LiAgS [F-43m] was studied in PBE+D3(BJ), where its formation energy from the elements equals -0.75 eV atom⁻¹.
Within PBEsol+D3, AlGaP2 [P-4m2] (remark: doubtful: it includes the strain energy of another functional's geometry) is found to have a formation energy from the elements of -0.48 eV atom⁻¹.
Within MACE-MPA-0 (machine-learned potential), hexagonal RbAlSiO₄ [P6₃, #173] is found to have a formation energy from the elements of -2.94 eV atom⁻¹.
chalcocyanite (copper sulfate) was studied in DFT (PBEsol), where its formation energy from the elements equals -1.15 eV atom⁻¹. As measured, CuSO4 (Pnma) has a formation enthalpy of -184.36 kcal/mol (chalcocyanite).
cubic lutetium zirconium sulfide Lu₃ZrS₄ [Pm3̄m, #221] was studied in DFT (PBE), where its formation energy from the elements equals -1.68 eV atom⁻¹.
Within SevenNet-0 (machine-learned potential), orthorhombic scandium aluminum nitride Sc₄AlN₅ [Immm, #71] is found to have a formation energy from the elements of -1.77 eV atom⁻¹.
orthorhombic cobalt nickel silicide Co₂NiSi₆ [Immm, #71] was studied in SevenNet-l3i5 (machine-learned potential), where its formation energy from the elements equals -0.47 eV atom⁻¹.
A 2D slab of WReS₂Se₂ was studied in rSCAN (remark: doubtful: it includes the strain energy of another functional's geometry), where its formation energy from the elements equals -0.50 eV atom⁻¹.
Within DFT (PBEsol), MoRuN2 [Cmc21] (remark: doubtful: it includes the strain energy of another functional's geometry) is found to have a formation energy from the elements of -0.13 eV atom⁻¹.
Within MACE-MPA-0+D3(BJ) (machine-learned potential), cubic hafnium tin oxide Hf₃SnO₈ [P4̄3m, #215] is found to have a formation energy from the elements of -3.27 eV atom⁻¹.
trigonal Pb₂CGe [P3m1, #156] was studied in r2SCAN meta-GGA (remark: doubtful: it includes the strain energy of another functional's geometry), where its formation energy from the elements equals 1.00 eV atom⁻¹.
NbWTi2O8 [Pm] was studied in DFT-LDA, where its formation energy from the elements equals -2.97 eV atom⁻¹.